transition-state theory on rev-vdW-DF2//r2SCAN+rVV10 (no better than guessing on published processes) predicts that the initial uptake of tricarbonyl(trimethylenemethane)ruthenium after the inhibitor trichloro(propyl)silane (100 Pa; a layer with a one-molecule gap in each cell wherever it stays) on bare TiN(100) versus amorphous SiO2 with 4.1 OH per nm² (precursor at 10 Pa) (remark: this method missed its lab check on sticking probabilities; first steps on ideal surfaces, not a film's selectivity; one patch of a glass that a learned potential made; the limits are for a further step that takes 1 s or no time; the reference surface relaxed to a lower form; the slab has a lower form; this approach missed its lab check on selectivity; uptake on TiN(100) is rough) has a lower limit of log10(uptake rate on TiN(100) / uptake rate on SiO<sub>2</sub>) at 150 °C of -1.5, a lower limit of log10(uptake rate on TiN(100) / uptake rate on SiO<sub>2</sub>) at 250 °C of -3.7, a lower limit of log10(uptake rate on TiN(100) / uptake rate on SiO<sub>2</sub>) at 350 °C of -5.0, a log10 of the TiN(100)/SiO<sub>2</sub> uptake rate ratio, upper limit, at 150 °C of 2.8, a log10 of the TiN(100)/SiO<sub>2</sub> uptake rate ratio, upper limit, at 250 °C of 4.3 and a log10 of the TiN(100)/SiO<sub>2</sub> uptake rate ratio, upper limit, at 350 °C of 5.5.